First-principles data

Crystal, Symmetry, System, Theory, Remark, Isotropic hyperfine coupling constant of ¹⁷⁷Hf [MHz], ¹⁷⁷Hf anisotropic hyperfine parameter b (A∥ = a + 2b) [MHz]
monoclinic HfO2, P21/c, "(Mg_Hf–Y_Hf) defect complex, charge 0, spin 1/2, about C1 symmetry, nucleus: Hf with 7 O at 2.05 to 2.29 Å, 2.29 Å from the atom with the most spin", r2SCAN on HSE06 geometries, the isotropic part lacks core polarization, -8.49, 0.26